First-principles data

HSE06 ΔSCF on r2SCAN+rVV10 geometries gives a surface Hf atom (bonded to 6 O, and to F of the adsorbate; 3.1 Å below the adsorbate-free surface's top heavy atom) beside reacted ClF3 (split into ClF (with no bond to the surface) and 2 × F (on Hf)) on non-crystalline HfO₂ carrying 6.7 OH per nm² of surface (areal coverage of 0.84 per square nanometer) (remark: its lab check passed, but had no case like this; one small patch, and a learned potential made the glass; its calibration, in a metal, may not carry over; other products may be lower; less sure for a transition metal in a compound) a Hf 4f7/2 core-electron binding energy (CEBE) from the adsorbate-free substrate's vacuum level on a scale anchored to one measured line of 20.78 eV.